compound	symmetry	case	method	remark	vacancy–solute binding energy, positive for attraction [eV]
tungsten disilicide	I4/mmm	vacancy-assisted Cu migration, W-site substitutional–vacancy pair, vacancy also on the W site	RPBE on r²SCAN geometries	not checked against measurements; may not be converged with the cell's size	0.31